{"formula": "SrAgSi3", "sg": "I4mm", "case": "-1.2% biaxial strain in the (110) plane", "xc": "HSE06", "remark": "without LO-TO splitting", "highest-frequency Γ mode without LO–TO splitting [1/cm]": 366}